Computed values

DFT-HSE06 predicts that NaSr₂InI₄Br₂ (P1, no. 1) has a calculated E_gap of 3.98 eV.
MS1 predicts that tantalum diphosphide (P6/mmm, no. 191) has a formation energy of 0.42 eV atom⁻¹.
DFT-r2SCAN predicts that Nb₂TiMo (F4̄3m, no. 216) has an atomic volume of 16.9 Å³/atom.
DFT-HSE06 predicts that Sc₅Al₃N₈ (Pmmm, no. 47) has a mass per unit volume of 4.219 g/cc, a mean nearest-neighbour distance of 2.122 Å, a cell parameter a of 3.073 Å, a unit-cell parameter b of 6.140 Å, a cell length c of 8.715 Å and an average Al-site bond length (6 nearest neighbors) of 2.151 Å.
HSE12s+SOC predicts that CaLaZr₂O₆ (R32, no. 155) (in the CaLaTi₂O₆ lattice) has a mean density of states in a window of roughly ±0.2 eV centred on EF of 0.281 states/eV per atom.
DFT-r2SCAN predicts that LuCuOS (P4/nmm) (at 5 GPa) has an atomic volume of 13.9 Å³/atom.
DFT-PBEsol predicts that InAl₄N₅ (I4̄, no. 82) has a polycrystalline shear modulus in the Voigt-Reuss-Hill approximation of 102.6 GPa, an E_Hill of 260.0 GPa, a c11 of 295.7 GPa, a c12 of 113.2 GPa and a c13 of 147.7 GPa.
DFT-PBEsol predicts that Zn₄SSeTe₂ (Cm, no. 8) has a formation energy of -0.52 eV atom⁻¹.